Within DFT (LDA), the neutral N vacancy (next to 4 Nb and 2 Ta) in monoclinic TaNb3N4 (Cm) (24-atom cell, from the pure elements) (remark: doubtful: it includes the strain energy of another functional's geometry) is found to have a formation energy of 5.8 eV.
Within DFT-PBE, the neutral N vacancy (site 3 of 6) in monoclinic Ga2AlN3 (Cm) (36-atom cell, from the pure elements) is found to have a formation energy of 3.5 eV.
Within GFN1-xTB (tight binding), a neutral monovacancy in BC8 Si (32-atom cell, from the pure elements) is found to have a formation energy of 1.3 eV. Experimentally, Si (Fd-3m) has a vacancy formation energy of 3.6 eV (error 0.2 eV).
Within SevenNet-0 (machine-learned potential), neutral Mo on the S site in a sheet of MoS2 (36-atom cell, S-rich) is found to have a formation energy of 6.4 eV.